* β-Si3N4, Si-on-N antisite adjacent to a Ti substitutional on Si, charge 0, spin 1/2, on the N site with 3 Si at a mean 1.73 Å, about Cs symmetry, nucleus: Si with 3 N at 1.85 to 1.99 Å, part of the defect, 2.64 Å from the atom with the most spin: PBEsol on HSE06 geometries ∫(ρ↑ − ρ↓) dV over the atom's Voronoi cell 0.019 electrons
* GaAs, O substitutional on As adjacent to a S substitutional on As, charge +1, spin 1/2, about Cs symmetry, nucleus: As with 4 Ga at 2.45 to 2.47 Å, 10.12 Å from the atom with the most spin: HSE06 hybrid DFT (remark: this charge is never the stable one) ∫(ρ↑ − ρ↓) dV over the atom's Voronoi cell 0.004 electrons, spin-up minus spin-down p occupation in the atom's PAW sphere 0.002 electrons